Simulation summary

## VTaO4 (space group I-4m2), neutral V vacancy, 30-atom cell, from the pure elements
HSE06 results
remark: doubtful: it includes the strain energy of another functional's geometry
formation energy: 5.49 eV

## Pd2Ni2GeSi (space group P4mm), neutral Si-on-Pd antisite (next to 4 Ge, 4 Ni, 4 Pd and 1 Si), 24-atom cell, from the pure elements
r2SCAN+rVV10 results
formation energy: 2.83 eV

## HfZr<sub>2</sub>TaN<sub>4</sub> (space group P3m1), neutral vacancy on the zirconium sublattice (V<sub>Zr</sub>) (site 2 of 2), supercell size: 32 atoms, reference: pure elements
HSE06 results
remark: doubtful: it includes the strain energy of another functional's geometry
formation energy: 3.79 eV

## Au<sub>5</sub>Ag<sub>2</sub>Cu (space group C2/m), neutral vacancy on the copper sublattice (V<sub>Cu</sub>), supercell size: 32 atoms, reference: pure elements
HSE06 results
remark: doubtful: it includes the strain energy of another functional's geometry
formation energy: 0.60 eV